Computed values

Calculations on GaN (wurtzite), Mg content 8.33% and Hf content 8.33% of cation sites (fully relaxed Ga40Mg4Hf4N48 supercell, one special quasi-random structure) with r²SCAN+rVV10 yield a mean Born effective charge of Ga (perpendicular to c) of 2.66 e, a mean Born effective charge of Ga (along c) of 2.79 e, a mean Born effective charge of Mg (perpendicular to c) of 1.87 e, a mean Born effective charge of Mg (along c) of 2.08 e, a mean Born effective charge of Hf (perpendicular to c) of 3.50 e and a mean Born effective charge of Hf (along c) of 4.02 e.
Calculations on wurtzite GaN doped with 25% La on the cation sites (fully relaxed Ga36La12N48 supercell, one special quasi-random structure) with r²SCAN+rVV10 yield a mean Born effective charge of Ga (perpendicular to c) of 2.72 e, a mean Born effective charge of Ga (along c) of 2.80 e, a mean Born effective charge of La (perpendicular to c) of 3.87 e, a mean Born effective charge of La (along c) of 4.07 e, a mean Born effective charge of N (perpendicular to c) of -3.01 e and a mean Born effective charge of N (along c) of -3.11 e.
With r²SCAN+rVV10, we obtain for wurtzite GaN doped with 8.33% Sc on the cation sites ((0001) thin film under +1% biaxial strain, one quasirandom Ga44Sc4N48 supercell) a mean Born effective charge of Ga (perpendicular to c) of 2.67 e, a mean Born effective charge of Ga (along c) of 2.78 e, a mean Born effective charge of Sc (perpendicular to c) of 2.96 e, a mean Born effective charge of Sc (along c) of 3.30 e, a mean Born effective charge of N (perpendicular to c) of -2.69 e and a mean Born effective charge of N (along c) of -2.82 e.
With r²SCAN+rVV10, we obtain for wurtzite GaN doped with 16.7% Y on the cation sites ((0001) thin film under -2% biaxial strain, one quasirandom Ga40Y8N48 supercell) a mean Born effective charge of Ga (perpendicular to c) of 2.64 e, a mean Born effective charge of Ga (along c) of 2.77 e, a mean Born effective charge of Y (perpendicular to c) of 3.28 e, a mean Born effective charge of Y (along c) of 3.44 e, a mean Born effective charge of N (perpendicular to c) of -2.75 e and a mean Born effective charge of N (along c) of -2.88 e.